When CdO₁₀P₂V₂ (Fdd2) is calculated with r2SCAN+U, the electron effective mass along a is 1.3 m0 and the effective mass of electrons along the crystallographic c axis is 3.3 m0.

When Al3AsTe3 (Cm) is calculated with r2SCAN+rVV10, the effective mass m_n* for electrons 2° away from the c axis is 0.20 m0, the electron mass parallel to the b-axis is 0.48 m0 and the effective electron mass at 2° to the a* axis is 0.66 m0.

When Br₃Ca₃P (P2₁/m) is calculated with r2SCAN+rVV10, the electron mass parallel to the b-axis is 0.34 m0, the electron effective mass along a is 0.39 m0 and the effective mass of electrons along the ab-plane normal is 18 m0.

When C₈H₁₄CuN₄O₆ (P2₁) is calculated with r2SCAN+rVV10, the electron effective mass along a is 28 m0.

We ran r2SCAN+rVV10 on Cl₆CsNaRu (C2) and found that its effective electron mass at 19° to the a* axis is 15 m0.

When Au₂O₁₆S₄Sr (Fddd) is calculated with r2SCAN, the electron effective mass along a is 5.0 m0 and the electron mass parallel to the b-axis is 8.9 m0.

We ran r2SCAN+U on RbBa2Ni2F9 (R3m) and found that its m_n* parallel to the (001) plane is 7.5 m0.

We ran r2SCAN+rVV10 on BrCl₃Cs₂Sn (I4mm) and found that its m_n* parallel to the (001) plane is 0.24 m0 and its effective mass of electrons along the crystallographic c axis is 4.2 m0.

We ran r2SCAN+rVV10 on C₁₄H₁₅IO₄S (P-1) and found that its electron effective mass along an axis tilted 22 degrees from [1−11] is 4.5 m0, its electron effective mass along an axis tilted 19 degrees from [11−1] is 5.0 m0 and its electron effective mass along an axis tilted 21 degrees from [1−1−1] is 7.7 m0.

We ran r2SCAN+rVV10 on NpPbRb₂S₄ (P2/m) and found that its electron mass parallel to the b-axis is 4.9 m0.

When Cl₆CoScTl (C2) is calculated with r2SCAN+U+rVV10, the electron effective mass in a direction tilted 3 degrees from the a axis is 27 m0.

When C₁₄H₁₈Cl₂N₆O₆ (P-1) is calculated with r2SCAN+rVV10, the electron effective mass in a direction tilted 2 degrees from the a axis is 2.5 m0 and the m_e* (3° from c*) is 24 m0.

When NiMoF6 (R-3) is calculated with r2SCAN+U, the m_n* parallel to the (001) plane is 36 m0 and the effective mass of electrons along the crystallographic c axis is 23 m0.

When Bi₂Hf₃Ni₄Sb₂ (I-42m) is calculated with r2SCAN, the m_n* parallel to the (001) plane is 1.1 m0 and the effective mass of electrons along the crystallographic c axis is 0.42 m0.

When Cs₆F₅H (C2/m) is calculated with r2SCAN+rVV10, the electron effective mass in a direction tilted 3 degrees from the a axis is 0.64 m0 and the m_e* perpendicular to that axis is 0.65 m0.

We ran r2SCAN on As₂BaO₁₁Ta₂ (R-3m) and found that its m_n* parallel to the (001) plane is 0.51 m0.

We ran r2SCAN+rVV10 on Ag₂Cl₄CsTl (I222) and found that its electron mass parallel to the b-axis is 1.1 m0, its effective mass of electrons along the crystallographic c axis is 1.2 m0 and its electron effective mass along a is 1.4 m0.

We ran r2SCAN+rVV10 on C₂H₃ClCuN (Pnma) and found that its electron effective mass along a is 0.73 m0, its electron mass parallel to the b-axis is 1.4 m0 and its effective mass of electrons along the crystallographic c axis is 32 m0.

When Bi₇O₂₄SrTi₆ (P1) is calculated with r2SCAN, the effective electron mass at 13° to the a* axis is 1.4 m0 and the conduction-band effective mass at 13° to the b direction is 2.5 m0.

When CdCl₆SbTl (P312) is calculated with r2SCAN+rVV10, the m_n* parallel to the (001) plane is 1.3 m0 and the effective mass of electrons along the crystallographic c axis is 0.98 m0.

We ran r2SCAN on Gd₂O₅Ti (P2₁/c) and found that its electron effective mass along an axis tilted 21 degrees from [101] is 2.1 m0, its electron effective mass along an axis tilted 3 degrees from [10−1] is 3.6 m0 and its electron mass parallel to the b-axis is 6.6 m0.

When C₁₇H₁₆O₅ (P-1) is calculated with r2SCAN+rVV10, the conduction-band effective mass at 30° to the b direction is 28 m0 and the electron effective mass along an axis tilted 12 degrees from [1−1−1] is 39 m0.

When CCd₂F₂N₂ (C2/m) is calculated with r2SCAN, the electron mass parallel to the b-axis is 0.59 m0, the effective electron mass at 14° to the a* axis is 0.61 m0 and the effective mass m_n* for electrons 14° away from the c axis is 0.83 m0.

We ran r2SCAN+rVV10 on CeNaSTe (R3m) and found that its m_n* parallel to the (001) plane is 16 m0 and its effective mass of electrons along the crystallographic c axis is 33 m0.